CLiNO (space group Pm) by rev-vdW-DF2 => density 1.851 g/cm³, mean distance to the nearest neighbour 1.414 Å, lattice constant a 3.185 Å, lattice constant b 5.498 Å, lattice constant c 5.179 Å, β of the conventional cell 104.5 °